Calculations on an O atom (bonded to 2 In, 1 Ga and 1 Zn; to 1 In, 1 Ga and 1 Zn without the defect; 3.35 Å from the defect) at an O vacancy holding one H (charge -1; as H on metal; the missing O was bonded to 2 In, 1 Ga and 1 Zn; nearest metals Ga at 2.1 Å, In at 2.1 Å, Zn at 2.4 Å, In at 2.5 Å and In at 3.6 Å) in amorphous InGaZnO_x (In/Ga/Zn molar ratio 3/2/1) with LAK on r²SCAN geometries (remark: such values missed their lab check; a learned potential made the glass; metals trap two of the electrons, and in HSE06 such forms are almost never as stable as charge +1; includes a lasting rearrangement of the glass) yield an electric quadrupole coupling constant C_Q of the O-17 nucleus of 3.17 MHz.
Calculations on an O atom (bonded to 3 In and 1 Zn at 2.16 to 2.32 Å) in amorphous In-Ga-Zn oxide (In:Ga:Zn = 4:2:3) (defect-free, quenched sample 5) with r²SCAN with semicore states (remark: such values missed their lab check; a learned potential made the glass) yield an electric quadrupole coupling constant C_Q of the O-17 nucleus of 3.72 MHz.
Calculations on an O atom (bonded to 3 In and 1 Ga; 3.17 Å from the defect) at interstitial H (charge +1; as a hydroxyl; nearest metals Ga at 2.4 Å, Zn at 2.8 Å, In at 2.8 Å, In at 3.4 Å and In at 3.5 Å) in amorphous InGaZnO_x (In/Ga/Zn molar ratio 2/3/1) with DFT-r2SCAN (remark: such values missed their lab check; a learned potential made the glass) yield an electric quadrupole coupling constant C_Q of the O-17 nucleus of -2.64 MHz and a η_Q of 0.68.
Calculations on an O atom (bonded to 2 In and 2 Zn at 2.02 to 2.23 Å) in low-density a-InGaZnO₄ (ρ = 5.24 g/cm³) (non-defective cell, melt-quench realization 4) with DFT-r2SCAN (remark: such values missed their lab check; a learned potential made the glass) yield an electric quadrupole coupling constant C_Q of the O-17 nucleus of 1.57 MHz and a η_Q of 0.46.
With HSE06 on r²SCAN geometries, we obtain for an O atom (bonded to 3 In; 3.82 Å from the defect) at an O vacancy (charge +2; the missing O was bonded to 4 In; nearest metals In at 2.5 Å, In at 2.6 Å, In at 2.6 Å, In at 2.8 Å and In at 3.3 Å) in amorphous In2O3 (remark: such values missed their lab check; a learned potential made the glass) an electric quadrupole coupling constant C_Q of the O-17 nucleus of -2.23 MHz.
Calculations on an O atom (bonded to 4 In; 2.64 Å from the defect) at interstitial H (charge -1; as a hydroxyl; nearest metals In at 2.5 Å, In at 2.6 Å, In at 2.8 Å, In at 2.8 Å and Zn at 3.4 Å) in amorphous InGaZnO_x (In/Ga/Zn molar ratio 10/1/1) with DFT-r2SCAN (remark: such values missed their lab check; a learned potential made the glass; it may ionize in a larger cell; metals trap two of the electrons, and in HSE06 such forms are almost never as stable as charge +1) yield an electric quadrupole coupling constant C_Q of the O-17 nucleus of 1.32 MHz and a η_Q of 0.70.
Calculations on an O atom (bonded to 1 In, 1 Ga and 2 Zn; 3.08 Å from the defect) at interstitial H (charge -1; as H on metal; nearest metals In at 1.7 Å, In at 3.1 Å, In at 3.3 Å, Ga at 3.6 Å and Zn at 3.7 Å) in amorphous InGaZnO_x (In/Ga/Zn molar ratio 3/1/2) with HSE06 on r²SCAN geometries (remark: such values missed their lab check; a learned potential made the glass; usually not the lowest form at this charge) yield an electric quadrupole coupling constant C_Q of the O-17 nucleus of 2.32 MHz.
Calculations on an O atom (bonded to 2 In and 1 Ga; 2.76 Å from the defect) at an O vacancy holding two H (charge +2; as one H on metal and a hydroxyl; the missing O was bonded to 1 In and 2 Ga; nearest metals Ga at 1.8 Å, Ga at 1.9 Å, In at 2.4 Å, Ga at 3.4 Å and In at 3.8 Å) in amorphous indium-gallium oxide (1:1 In:Ga) with HSE06 on r²SCAN geometries (remark: such values missed their lab check; a learned potential made the glass) yield an electric quadrupole coupling constant C_Q of the O-17 nucleus of 3.90 MHz.